- an O vacancy with added H near the interface of SiO2 on GaN(1-100), 0.7 Å into the amorphous SiO2 from interface 1: HISS (remark: one site in one model; shallow levels aren't counted; the passivant doesn't stay bonded at the defect) stable charge with the Fermi level at the VBM of GaN 3 e, stable charge with the Fermi level at the CBM of GaN 1 e
- vacancy on the Ga site near the interface of Al₂O₃ and GaN (0001), at a depth of 0.8 Å in GaN, measured from interface 1 between its Ga face (0001) and Al₂O₃: TASK (remark: one site in one model; shallow levels aren't counted; the defect moves or rebonds away from this site; includes a wider rearrangement of the stack) stable charge with the Fermi level at the VBM of GaN 3 e, stable charge with the Fermi level at the CBM of GaN -3 e